Calculated properties

* a-InGaZnO4 (low density, 5.53 g/cc), In atom (bonded to 5 O; to 6 O without the defect; 2.45 Å from the defect) at an O vacancy holding one H (charge +1; as H on metal; the missing O was bonded to 3 In and 1 Ga; nearest metals Ga at 1.9 Å, In at 2.5 Å, In at 2.5 Å, In at 2.6 Å and Ga at 3.3 Å): r²SCAN (remark: such values missed their lab check, which had only other elements; a learned potential made the glass) quadrupole coupling C_Q of ¹¹⁵In 421 MHz, field-gradient asymmetry η 0.30